Ga₂TeSe, 2D sheet by r²SCAN (remark: doubtful) -> EA 3.68 eV
Hf₂Se₃S, 2D sheet, -0.8% uniaxial strain along the shortest lattice vector by GGA-PBEsol -> EA 5.13 eV
Bi5SbTe9, sheet, -1% biaxial strain in its plane by HSEsol -> EA 4.22 eV
InGe₂SbS₅, 2D sheet, +2.4% in-plane biaxial strain by LDA (remark: doubtful) -> EA 5.24 eV
SnGeSe₄, 2D sheet by HSE06+D3(BJ) -> EA 5.35 eV
Pb₂SSe, 2D sheet by r²SCAN -> EA 2.66 eV
ZrS₂, 2D sheet by GGA-PBEsol -> EA 5.34 eV
MoS₂, 2D sheet by HSE -> EA 4.00 eV
WMoSe₄, 2D sheet by HSE -> EA 3.69 eV
GeSb₂Se₄, 2D sheet by r²SCAN (remark: doubtful) -> EA 4.68 eV
WS2, sheet by LDA -> EA 3.93 eV
VReS₄, 2D sheet, uniaxial Δa/a0 = +4.5% at fixed transverse dimensions, with a the shortest lattice vector by HSE -> EA 4.82 eV